When Ni4AuZn3 (space group Pmma) is calculated with AM05, the density of states within about 0.4 eV of the Fermi level is 0.616 states/eV per atom. We ran r²SCAN on HfTi5CuTe2 (space group Amm2) and found that its density of states within about 0.4 eV of the Fermi level is 0.723 states/eV per atom and its energy of mixing from Hf6CuTe2 and Ti6CuTe2 in the P-62m structure is 22.62 meV/atom. When Fe6PdPt (space group P4/mmm) is calculated with HSE06, the density of states within about 0.4 eV of the Fermi level is 0.420 states/eV per atom, the spin polarisation near the Fermi level is -62.64 % and the largest spin moment on one atom is 3.229 μB. We ran mBEEF on Ga substituting for Pt (next to 5 S and 1 Se) in Pt4S3Se3Te2 (space group P1) (1 in 8) and found that its density of states within about 0.4 eV of the Fermi level is 0.231 states/eV per atom. When a neutral missing Mo atom (next to 6 Al and 8 Mo) in Mo4Al3 (space group I4/mmm) (35 atoms/cell) is calculated with PBEsol, the density of states within about 0.4 eV of the Fermi level is 0.601 states/eV per atom. We ran optPBE-vdW on Ti3Ru8Al5 (space group I4mm) and found that its density of states within about 0.4 eV of the Fermi level is 0.685 states/eV per atom. When a neutral Zr antisite on the Hf site in HfZrCr4 (space group F-43m) (24 atoms/cell) is calculated with HSE06, the density of states within about 0.4 eV of the Fermi level is 0.515 states/eV per atom. When the neutral Sn self-interstitial in SnMoTe4 (space group P-6m2) (24 atoms/cell) is calculated with rVV10, the density of states within about 0.4 eV of the Fermi level is 0.426 states/eV per atom.